Simulation summary

Rh2IrCoMo2Ta2 (Pmmm), superlattice with 1/1 periodicity by DFT (PBEsol) → incompressibility 282 GPa
PdNiCo2Si4 (P1), superlattice with 1/1 periodicity by DFT (r2SCAN) → density 7.123 g/cm^3, average nearest-neighbour interatomic distance 2.340 Å, a 4.515 Å, unit-cell edge length b 4.515 Å, lattice parameter c 4.522 Å, average bond length from Ni to its 13 closest atoms 2.580 Å
Cu3YAsP (P3m1), superlattice with 1/1 periodicity by DFT (PBEsol) → density of electronic states g(E) within roughly 0.4 eV on either side of the Fermi level 0.122 states/eV per atom
Mg4PdPtCu6 (R-3m), 1 + 1 superlattice by vdW-DF2 → density of electronic states g(E) within roughly 0.4 eV on either side of the Fermi level 0.308 states/eV per atom